- Si3Sb4 (space group No. 215): WC cell volume per atom 27 A^3/atom
- CaMn2NbO6 (space group No. 1): HSE06 hybrid DFT calculated band gap 3.0 eV
- AuNi5 (space group No. 12), under an applied pressure of 16 GPa: HSEsol calculated band gap 0.0 eV
- CaSiSe3 (space group No. 221): DFT (PBEsol) K0 63 GPa
- Cs2CrClBr5 (space group No. 107), ferromagnetic configuration: AM05 (remark: doubtful: it includes the strain energy of another functional's geometry) formation energy -1.4 eV atom⁻¹
- Ag5SbO4Se (space group P4/nmm), on the lattice of Ag5PO4Se: DFT (PBEsol) density of electronic states g(E) within roughly 0.4 eV on either side of the Fermi level 0.111 states/eV per atom
- FeMnPtAu5 (space group No. 25): r2SCAN meta-GGA cell volume per atom 16 A^3/atom
- CdHg4SeTe4 (space group No. 44), biaxial ε∥ = -2%, (001) plane: r2SCAN meta-GGA a 4.501 Å, unit-cell edge length b 22.48 Å, length of lattice vector c 6.655 Å, ρ 7.416 g/cm³, ⟨dNN⟩ 2.760 Å, smallest first-neighbour distance of cadmium 2.680 Å
- Ca2AuO2I (space group R-3m), +1.5% biaxial strain in the (10-10) plane: DFT-LDA energy difference ΔE with respect to the unstrained lattice 2.929 meV per atom, mean in-plane stress (negative in compression) 1.582 GPa
- ordered Cd0.8Hg0.2S (space group No. 166): HSE06 hybrid DFT calculated band gap 0.6 eV
- HfV2C2 (space group Immm): LAK calculated band gap 0.0 eV
- NiAs-type zirconium monotelluride: RPA@PBEsol (remark: doubtful: it includes the strain energy of another functional's geometry) formation energy -1.0 eV atom⁻¹
- A-type scandium oxide: GW (G0W0 from PBE) calculated lowest direct bandgap 5.728 eV; vs expt.: Sc2O3 (cubic, Ia-3): band gap = 6.0 eV
- rhombohedral KNbO3 (space group R3m): HSE06 hybrid DFT calculated lowest direct bandgap 4.884 eV, G_VRH 36.92 GPa, modulus of elasticity (Hill average) 100.1 GPa, second-order elastic constant C11 225.4 GPa, second-order elastic constant C12 80.48 GPa, second-order elastic constant C13 51.49 GPa
- Cs2ZnS2 (space group No. 72): r2SCAN meta-GGA formation energy -1.3 eV atom⁻¹
- ZrCu6Al (space group No. 123): DFT-LDA density of electronic states g(E) within roughly 0.2 eV on either side of the Fermi level 0.576 states/eV per atom